compound	space group	system	method	remark	result	expt.
Sb8S3	R-3m	-	r2SCAN+rVV10	-	volume 28 Å³/atom	-
BaMg2P2	P-3m1	-	HSE06	-	computed energy band gap 1.8 eV	-
Ag3Hg2In3Te8	P-4, no. 81	-	HSE06	-	computed minimum vertical gap between the valence and conduction bands 0.65 eV	-
NaSi2P3	Cc, no. 9	-	r2SCAN+rVV10	-	heat of formation -0.2 eV/atom	-
BaPdGa	Pnma, no. 62	(102) facet	r2SCAN	perhaps lowered by a distortion	surface energy per unit area 0.6 J/m²	-
PtAl5	I4/mcm, no. 140	-	r2SCAN	-	heat of formation -0.5 eV/atom	-
Zr4Ga3Ge	Pmm2, no. 25	-	r2SCAN	-	computed energy band gap 0.0 eV	-
TaTe4I	P-1, no. 2	-	r2SCAN+rVV10	-	heat of formation -0.3 eV/atom	-
Bi2Ta3S6	P63/mcm	-	r2SCAN	-	heat of formation -1.0 eV/atom	-
Ta4SnC2	Cmcm	-	r2SCAN with the coupling to phonons	-	electronic specific heat coefficient γ calculated with r2SCAN 10.23 mJ/(mol K²)	-
Cu2Ga2Se3S	C2	gap: HSE06, wavelength: 589, thickness: 500	r2SCAN+rVV10 with independent particles and HSE06's gap, at long wavelengths	-	static refractive index in the independent-particle approximation 2.78; long-wavelength birefringence in the independent-particle approximation 0.035	-
LaYO2(O2)	Cm, no. 8	-	HSE06	-	computed energy band gap 5.4 eV	-
Y2AlSi2	Immm, no. 71	-	Meep, on r2SCAN	-	ER of the wire-grid polarizer (WGP) at 248 nm 28.0 dB; wire-grid polarizer transmittance at 248 nm 48 %	-
Ag2InGaS4	I-42m, no. 121	temperature: 300, mass of: S, mass: 79.0	Boltzmann equation in r2SCAN, with S's mass set to 79	-	off-diagonal share of the phonon thermal conductivity at 300 K from r2SCAN Boltzmann transport with one atomic species assigned a different mass 14.95 %; Γ_4ph/Γ_total of heat-carrying phonons at 300 K (r2SCAN, BTE, mass of one element changed) 31.4 %; mean free path above which phonons carry half of the heat at 300 K (Boltzmann transport equation, r²SCAN, altered mass for one element) 7.8 nm; κ_L along a at 300 K (BTE, r2SCAN, one element's mass modified) 1.20 W/(m·K); κ_L along b at 300 K (r2SCAN, phonon BTE, modified mass for one element) 1.20 W/(m·K); phonon thermal conductivity in the c direction at 300 K from the BTE with r2SCAN force constants and one element assigned a different mass 0.77 W/(m·K)	-
MgCr2O4	Fd-3m, no. 227	-	r2SCAN+U, from the elastic constants	-	longitudinal sound velocity v_l (polycrystalline average) 8.11 km/s; polycrystalline transverse sound velocity 4.18 km/s; Debye temperature θ_D calculated from elastic constants 635 K	-
Hf2ZrSnN	Cmcm, no. 63	-	r2SCAN	-	bulk modulus 154 GPa	-
zabuyelite (Li2CO3)	C2/c, no. 15	-	optB86b-vdW	-	net spin moment 0.0 Bohr magnetons per atom	-
HgAu2GeTe3Se	Cm	-	r2SCAN+rVV10	-	net spin moment 0.0 Bohr magnetons per atom	-
B2 PdBe	-	-	PBEsol	-	phonon contribution to the resistivity at T = 300 K along the best-conducting axis 9.57 μΩ cm; ratio of the resistivity along the least conductive direction to that along the most conductive 1.00; electron-phonon resistivity at 77 K in the Ziman approximation 1.18 μΩ cm; phonon-limited TCR at 300 K 0.408 % per K; Drude transport lifetime τ_tr at T = 300 K 10.1 fs; ħω_p (PBEsol) 7.11 eV	-
Ta4Nb4Ru	I4/mmm, no. 139	-	r2SCAN+rVV10	-	bulk modulus 209 GPa	-
SrNi2Ge	P63/mmc, no. 194	-	r2SCAN+rVV10	-	width of the hyperbolic energy window 0.88 eV; CIELAB chroma 4; color coordinate L* 72; a* value 3; b* color value (+ yellow, − blue) -3; smallest eigenvalue of the plasma frequency tensor 1.65 eV	-
gamma-In2Se3	P61, no. 169	-	HSE06	-	computed minimum vertical gap between the valence and conduction bands 1.95 eV	band gap = 1.81 eV (γ)
TlCuHfSe3	Cmcm, no. 63	-	r2SCAN	-	net spin moment 0.0 Bohr magnetons per atom	-
InMo4O6	P4/mbm, no. 127	-	r2SCAN	-	net spin moment 0.0 Bohr magnetons per atom	-